Relaxed structures from a DFT study of MoF6 adsorbed on Si-terminated Mo3Si(110) precovered with 17.7 Mo per nm²

They can include metastable forms and reference structures, such as a clean host or a free molecule. Learned potentials proposed many of the starting structures, and made any amorphous part.

A slab (F6Mo73Si24), relaxed in rev-vdW-DF2 with the first 32 atoms held:
103
Lattice="11.9807 0 0 -3.9936 11.2955 0 0 0 27.5" pbc="T T F"
Si 5.99 0 6
Si 9.984 1.412 6
Si 1.997 2.824 6
Si 5.99 4.236 6
Si -1.997 5.648 6
Si 1.997 7.06 6
Si 5.99 8.472 6
Si -1.997 9.884 6
Mo 0.499 0.706 6.865
Mo 3.494 0.706 6.865
Mo -0.499 3.53 6.865
Mo 8.486 3.53 6.865
Mo 4.493 6.354 6.865
Mo 7.488 6.354 6.865
Mo 0.499 9.178 6.865
Mo 3.494 9.178 6.865
Mo 7.987 0.706 7.729
Mo 5.99 2.118 7.729
Mo 3.994 3.53 7.729
Mo 1.997 4.942 7.729
Mo 0 6.354 7.729
Mo -1.997 7.766 7.729
Mo 7.987 9.178 7.729
Mo 5.99 10.589 7.729
Mo 1.498 2.118 8.594
Mo 10.483 2.118 8.594
Mo 6.489 4.942 8.594
Mo 9.485 4.942 8.594
Mo 2.496 7.766 8.594
Mo 5.491 7.766 8.594
Mo -1.498 10.589 8.594
Mo 1.498 10.589 8.594
Si 0.007 0.01 9.43
Si 3.989 1.406 9.429
Si 7.994 2.837 9.434
Si -0.011 4.224 9.428
Si 4.004 5.658 9.434
Si 7.978 7.047 9.441
Si 0.007 8.482 9.43
Si 3.986 9.87 9.428
Mo 6.515 0.737 10.318
Mo 9.462 0.677 10.321
Mo 5.474 3.506 10.329
Mo 2.517 3.564 10.318
Mo 1.478 6.323 10.321
Mo -1.477 6.381 10.324
Mo -2.515 9.15 10.327
Mo 6.509 9.206 10.324
Mo 2.001 0.709 11.17
Mo -0.004 2.121 11.175
Mo 9.977 3.529 11.184
Mo 7.981 4.937 11.199
Mo 5.988 6.346 11.199
Mo 3.995 7.759 11.184
Mo 2.001 9.175 11.175
Mo 0.002 10.595 11.17
Mo 0.465 4.902 12.042
Mo -0.469 7.815 12.05
Mo 4.466 10.543 12.042
Mo 7.524 10.634 12.05
Mo 4.469 2.085 12.055
Mo 7.501 2.155 12.066
Mo 3.525 4.966 12.066
Mo 8.462 7.731 12.051
Si 9.999 1.419 12.856
Si 1.995 2.796 12.851
Si 5.981 4.223 12.912
Si 9.975 5.642 12.864
Si 1.998 7.077 12.856
Si 5.988 8.461 12.864
Si -1.979 9.908 12.853
Si 1.971 11.285 12.85
Mo 0.546 0.745 13.921
Mo 3.464 0.662 13.904
Mo -0.533 3.475 13.901
Mo 8.523 3.567 13.907
Mo 7.453 6.304 13.92
Mo 4.515 6.399 13.908
Mo 3.454 9.127 13.901
Mo 0.52 9.235 13.922
Mo 7.999 0.649 14.444
Mo 1.939 4.935 14.444
Mo -0.012 6.364 14.461
Mo -1.992 7.793 14.478
Mo 8.011 9.192 14.478
Mo 6.004 10.583 14.461
Mo 6.011 2.094 14.563
Mo 3.962 3.541 14.562
Mo 10.359 1.943 15.365
Mo 1.648 2.373 15.402
Mo 6.386 4.791 15.411
Mo 9.615 5.104 15.364
Mo 2.371 7.59 15.365
Mo 5.601 7.943 15.364
Mo -1.624 10.409 15.434
Mo 1.688 10.819 15.403
F 6.098 2.314 16.731
F 4.134 3.693 16.732
Mo 4.148 1.629 16.833
F -1.137 11.092 17.243
F 2.183 2.152 17.338
F 1.309 11.254 17.34
F 4.357 1.928 18.717

A slab (F6Mo73Si24, net moment 1.9 μB), relaxed in rev-vdW-DF2 with the first 32 atoms held:
103
Lattice="11.9807 0 0 -3.9936 11.2955 0 0 0 27.5" pbc="T T F"
Si 5.99 0 6
Si 9.984 1.412 6
Si 1.997 2.824 6
Si 5.99 4.236 6
Si -1.997 5.648 6
Si 1.997 7.06 6
Si 5.99 8.472 6
Si -1.997 9.884 6
Mo 0.499 0.706 6.865
Mo 3.494 0.706 6.865
Mo -0.499 3.53 6.865
Mo 8.486 3.53 6.865
Mo 4.493 6.354 6.865
Mo 7.488 6.354 6.865
Mo 0.499 9.178 6.865
Mo 3.494 9.178 6.865
Mo 7.987 0.706 7.729
Mo 5.99 2.118 7.729
Mo 3.994 3.53 7.729
Mo 1.997 4.942 7.729
Mo 0 6.354 7.729
Mo -1.997 7.766 7.729
Mo 7.987 9.178 7.729
Mo 5.99 10.589 7.729
Mo 1.498 2.118 8.594
Mo 10.483 2.118 8.594
Mo 6.489 4.942 8.594
Mo 9.485 4.942 8.594
Mo 2.496 7.766 8.594
Mo 5.491 7.766 8.594
Mo -1.498 10.589 8.594
Mo 1.498 10.589 8.594
Si 0.009 0.012 9.432
Si 3.983 1.401 9.431
Si 7.996 2.836 9.432
Si -0.008 4.224 9.432
Si 4.001 5.657 9.429
Si 7.981 7.045 9.431
Si 0.007 8.482 9.429
Si 3.986 9.872 9.428
Mo 6.508 0.735 10.325
Mo 9.464 0.676 10.319
Mo 5.469 3.498 10.321
Mo 2.517 3.563 10.324
Mo 1.476 6.323 10.323
Mo -1.473 6.385 10.324
Mo -2.518 9.146 10.322
Mo 6.512 9.204 10.325
Mo 1.997 0.704 11.19
Mo 0.002 2.118 11.187
Mo 9.985 3.531 11.187
Mo 7.987 4.941 11.19
Mo 5.99 6.35 11.177
Mo 3.993 7.763 11.172
Mo 1.995 9.175 11.172
Mo -0.002 10.587 11.177
Mo 4.458 10.539 12.048
Mo 4.459 2.073 12.051
Mo 7.516 2.161 12.054
Mo 0.47 4.899 12.057
Mo 3.538 4.988 12.059
Mo 8.457 7.718 12.051
Mo -0.469 7.822 12.059
Mo 7.521 10.63 12.054
Si 2.012 7.079 12.84
Si 9.996 1.427 12.854
Si 1.992 2.808 12.862
Si 5.995 4.252 12.86
Si 9.972 5.637 12.862
Si 5.971 8.44 12.854
Si -1.98 9.892 12.86
Si 1.975 11.265 12.855
Mo 3.484 0.639 13.922
Mo 0.54 0.746 13.919
Mo -0.531 3.483 13.915
Mo 8.512 3.58 13.919
Mo 7.43 6.32 13.922
Mo 4.526 6.423 13.941
Mo 3.45 9.113 13.913
Mo 0.556 9.23 13.942
Mo 7.982 0.7 14.451
Mo 5.983 2.107 14.464
Mo 3.995 3.524 14.465
Mo 2.013 4.95 14.464
Mo 0.005 6.37 14.464
Mo -2.001 7.764 14.466
Mo 7.981 9.165 14.463
Mo 5.988 10.581 14.451
Mo 10.358 1.938 15.357
Mo 1.648 2.276 15.364
Mo 6.373 4.738 15.364
Mo 9.586 5.135 15.364
Mo 2.289 7.471 15.415
Mo 5.563 8.129 15.437
Mo -1.648 10.41 15.364
Mo 1.822 10.774 15.438
F 2.415 7.644 17.444
F 4.997 8.338 17.356
F 2.214 10.308 17.356
Mo 3.381 9.006 18.632
F 4.446 10.509 18.834
F 4.062 7.691 19.773
F 1.916 9.209 19.775
